Simulation summary

Ga4SbP3 [P-43m] by PET-MAD-S 1.6 (machine-learned potential) -> ΔE$_{mix}$ vs. F$\bar{4}$3m GaP and F$\bar{4}$3m GaSb 66.12 meV atom⁻¹
Ga$_2$SbP [P$\bar{4}$m2] by DFT-PBEsol -> ΔE$_{mix}$ vs. F$\bar{4}$3m GaP and F$\bar{4}$3m GaSb 72.13 meV atom⁻¹
Ga$_8$SbP$_7$ [F$\bar{4}$3m] by DFT (LDA) (remark: doubtful: it includes the strain energy of another functional's geometry) -> ΔE$_{mix}$ vs. F$\bar{4}$3m GaP and F$\bar{4}$3m GaSb 39.59 meV atom⁻¹